Within r2SCAN+rVV10, C26H32F2S2 (No. 2) is found to have an elastic tensor component C45 of 1.7 GPa, an elastic tensor component C46 of -0.2 GPa and an elastic tensor component C56 of -2.3 GPa.
C36H20N10O10Pb2 (P-1) was studied in HSE06 hybrid DFT, where its calculated lowest direct bandgap equals 3.65 eV, its calculated electronic band gap E_g with SOC included equals 3.60 eV and its calculated smallest direct gap including spin–orbit coupling (SOC) equals 3.62 eV.